First-principles data

r2SCAN predicts that Ag₂SbBS₄ in Pmn2₁, orthorhombic has a ν of the strongest IR band of 627 cm-1, a maximum IR mode intensity of 1166 km/mol, a total IR intensity of 3935 km/mol and a maximum polar-mode LO frequency ω_LO of 660 cm-1.
r2SCAN predicts that Zn4SeS3 in R3m has an averaged Zn self-IFC of 108 N/m, an averaged Se self-IFC of 161 N/m and an averaged S self-IFC of 150 N/m.